{"compound": "Y2CuGe6", "space_group": "Amm2", "method": "DFT-r2SCAN", "ΔEf [eV/atom]": -0.4}